Q: What does HSE06 give for Ga₄Hf₃Sn₂O₁₆ in #12?
A: The calculated smallest direct band-gap energy Eg,dir is 4.53 eV and the calculated Eg^SOC is 4.53 eV.

Q: What does HSE06 give for Li6Zn3Ge3O4N4F4 in I-4?
A: The calculated smallest direct band-gap energy Eg,dir is 4.06 eV, the mass density is 4.20 g cm⁻³ and the E_compound − E_competing phases is 24 meV per atom.

Q: What does HSE06 give for TlBa6Ag3Te14 in P63/mcm?
A: The calculated smallest direct band-gap energy Eg,dir is 1.51 eV.

Task: estimate the HSE06 result for SrLa₂Se₂S₂ in #43.
Answer: calculated smallest direct band-gap energy Eg,dir 2.70 eV, mass density 5.41 g cm⁻³ and E_compound − E_competing phases 18 meV per atom